Simulation summary

the (110) tetragonal HfTaV₄ surface [P4/mmm] (slab: large) was studied in BEEF-vdW, on RPBE's structures, where its adsorption energy ΔE_ads of CO calculated with the BEEF-vdW functional equals -3.05 eV.
monoclinic Fe₂Ni₈Ge [C2/m] was studied in DFT (r2SCAN), where its computed band gap E_g equals 0.00 eV.
Within DFT (r2SCAN), monoclinic Zn₂₄Ga₂₃AlO₂₄N₂₄ [Cm] is found to have an atomic volume of 11.7 Å^3/atom.
FeAg [P4/mmm] was studied in DFT (r2SCAN), where its computed band gap E_g equals 0.00 eV.
Within DFT (r2SCAN), monoclinic Ti₅VC₃ [C2/m] (remark: the magnetic order is undecided) is found to have a magnetic moment of 0.03 μB/atom.
The (0001) surface of Y3Mg2Pd3 [P63/mcm] was studied in the study of adsorption in HSE06 (starting from r2SCAN's structures), where its energy of adsorption of CH₃ from the Heyd–Scuseria–Ernzerhof (HSE06) functional equals 0.04 eV.
Within r2SCAN+U, orthorhombic BaCu₃O₄ [Cmmm] is found to have a computed direct gap E_g^dir of 1.47 eV and a computed SOC-corrected band gap of 1.30 eV.
Within DFT (r2SCAN), the (101̄0) hexagonal LiTl₃Mo₂O₈ surface [P6₃mc] is found to have a specific surface energy of 0.25 J/m2.